With PBEsol, we obtain for ZrTaGa (space group Imma, No. 74) a theoretical energy band gap of 0.0 eV.
With SCAN+rVV10, we obtain for Ba₂GeTe₂F₂ (space group P4̄m2, No. 115) a theoretical energy band gap of 0.6 eV.
With HSE03, we obtain for ZnPtPd₂ (space group P4/mmm, No. 123) a theoretical energy band gap of 0.0 eV.
With HSE06, we obtain for MgHfPd₂ (space group Fm3̄m, No. 225) (ε_biax = +1% in the (111) plane) a theoretical energy band gap of 0.0 eV.
With HSE06, we obtain for SrAl₂C₂ (space group P3̄m1, No. 164) (ε_biax = +2.4% in the (0001) plane) a theoretical energy band gap of 1.2 eV.
With HISS+SOC, we obtain for In₆P₃SbAs₂ (space group C2/m, No. 12) a theoretical energy band gap of 0.0 eV.
Calculations on SiGe₉ (space group I4̄m2, No. 119) (uniaxial strain ∥ [110]: +0.8%) with HSE06 yield a theoretical energy band gap of 0.8 eV.
With QSGW, we obtain for Ga₃AlP₂Sb₂ (space group Cmm2, No. 35) a theoretical energy band gap of 1.1 eV.
Calculations on InRh₂Si (space group P4/mmm, No. 123) (same cell size and shape as MgRh₂Si) with r2SCAN yield a theoretical energy band gap of 0.0 eV.
Calculations on BaMg₂N₂ (space group P3̄m1, No. 164) with r2SCAN yield a theoretical energy band gap of 1.3 eV.
Calculations on H₂SeCl (space group P1, No. 1) (pressure: 2 GPa) with r2SCAN0 yield a theoretical energy band gap of 4.4 eV.
Calculations on InAl₂GaAs₂Sb₂ (space group Pm, No. 6) with HISS+SOC yield a theoretical energy band gap of 0.9 eV.
With HSE12s, we obtain for Rb₂PdF₅ (space group P4/mmm, No. 123) (pressure: 5 GPa) a theoretical energy band gap of 0.0 eV.
Calculations on Ir₂In₂B (space group Immm, No. 71) (pressure: 1.5 GPa) with r2SCAN+SOC yield a theoretical energy band gap of 0.0 eV.
With r2SCAN, we obtain for Sr₄Sb₂O (space group I4mm, No. 107) a theoretical energy band gap of 1.4 eV.
With r2SCAN, we obtain for Al₇N₂P₄As (space group R3m, No. 160) (same cell size and shape as Ga₇N₂P₄As) a theoretical energy band gap of 0.2 eV.